Within r2SCAN, Li₄CdN₂ (space group #12) is found to have a cell volume per atom of 10.9 Å³/atom.
Within HSE06, Co₂Al₃ (space group #139) is found to have a DOS near EF (about ±0.2 eV) of 0.210 states/eV per atom, a DOS spin polarization near EF of 36.04 % and a max. atomic spin moment ms of 0.988 Bohr magnetons.
Neutral Hᵢ in Sc₂PdGa₃ (space group #194) (36 atoms per supercell) was studied in GAM, where its DOS near EF (about ±0.4 eV) equals 0.739 states/eV per atom.
Zr3TiTe12 (space group Cm) was studied in r2SCAN, where its DOS near EF (about ±0.4 eV) equals 0.283 states/eV per atom.